Computed values

At the r2SCAN+rVV10 level, NbCs₂Cl₄F₂ (I4/mmm) shows an average electron effective mass of 19.00 m₀.

According to r2SCAN+rVV10, C4H6CdClN2O4P (P-1) has an average electron effective mass of 13.00 m₀.

According to r2SCAN+rVV10, C₂H₆ClCuSe (P2₁/c) has an average electron effective mass of 1.70 m₀.

According to r2SCAN+rVV10, Ag₂TeI₄ (I4/m) has an average electron effective mass of 0.84 m₀.

At the r2SCAN+rVV10 level, C₂₃H₃₄O₃ (P1) shows an average electron effective mass of 22.00 m₀.

According to r2SCAN+U, FrMnFeF6 (Imma) has an average electron effective mass of 7.50 m₀.

At the r2SCAN+U level, Ba(VO)2(AsO4)2 (Cc) shows an average electron effective mass of 8.90 m₀.

According to r2SCAN+rVV10, o-silicon monophosphide has an average electron effective mass of 0.52 m₀.

According to r2SCAN+rVV10, MnYBa₂S₅ (Cmc2₁) has an average electron effective mass of 3.00 m₀.

At the DFT-r2SCAN level, Cu₃Na₂RbAs₂ (R3̄m) shows an average electron effective mass of 0.22 m₀.

At the r2SCAN+U level, VTi₂Ba₃O₈ (P3̄m1) shows an average electron effective mass of 4.20 m₀.

At the r2SCAN+rVV10 level, CuN₄H₁₂I₄ (C2/m) shows an average electron effective mass of 2.80 m₀.

At the DFT-r2SCAN level, AgIrNa₂H₆ (P3̄m1) shows an average electron effective mass of 0.53 m₀.

At the DFT-r2SCAN level, ScYTeO₆ (P3̄1c) shows an average electron effective mass of 1.50 m₀.

At the r2SCAN+rVV10 level, RhTaS₄ (Pmn2₁) shows an average electron effective mass of 1.20 m₀.

According to r2SCAN+rVV10, In₂Cs₃Br₉ (P6₃/mmc) has an average electron effective mass of 0.75 m₀.